RuNiGaAl in Pmmm, tin-for-aluminum substitution (Sn_Al), 1 in 8 by DFT-r2SCAN → energy of substitution 2.20 eV
ordered In0.875Al0.125P0.25Sb0.75 in Pm, selenium-for-phosphorus substitution (Se_P) (next to 4 In), 1 in 4 by DFT-PBEsol → energy of substitution -0.32 eV
ordered Sn0.375Si0.625 in Pm, aluminum-for-tin substitution (Al_Sn) (site 1 of 3), 1 in 12 by DFT-PBEsol (remark: doubtful) → energy of substitution 0.21 eV
stannite Cu2HgSnSe4 in I-42m, Bi substituting for Sn, 1 in 5 by SevenNet-l3i5 (machine-learned potential) → energy of substitution 0.54 eV
TiGeTe4 in Cmc21, P substituting for Te (site 4 of 4), 1 in 24 by HSE06+D3(BJ) → energy of substitution 0.83 eV
Ta3Mo5 in I4mm, V substituting for Ta (next to 8 Mo and 6 Ta), 1 in 12 by SevenNet-0 (machine-learned potential) → energy of substitution 0.40 eV
V2CS2 in R-3m, bismuth-for-sulfur substitution (Bi_S), 1 in 14 by r²SCAN+D3(BJ) → energy of substitution 1.12 eV
Pb7S6Te in R-3m, selenium-for-tellurium substitution (Se_Te), 1 in 4 by DFT (LDA) → energy of substitution -0.39 eV